Simulation summary

Q: What does DD-PBE0 on HSE06 geometries give for Mn on Ga's site next to interstitial F in wurtzite GaN (P63mc) (charge +1, spin 1, about Cs symmetry, nucleus: Ga with 4 N at 1.92 to 1.97 Å, 3.22 Å from the atom with the most spin, mean of 2 alike) (remark: may be spin-contaminated)?
A: The e²qQ/h for ⁶⁹Ga is 16.5 MHz and the Voronoi atomic spin population ρ is 0.005 electrons.